Simulation summary

Task: estimate the r2SCAN on HSE06 geometries result for interstitial B in BN [F-43m] (charge +2, spin 1/2, about C3v symmetry, nucleus: B with 4 N at 1.53 to 1.60 Å, 2.33 Å from the atom with the most spin, mean of 3 alike) (remark: this charge is never the stable one; in a test radical the isotropic part was over 25% off the all-electron value).
Answer: a_iso(¹¹B) 24.1 MHz and axial part b of the boron-11 hyperfine tensor (where A∥ = a + 2b) 2.60 MHz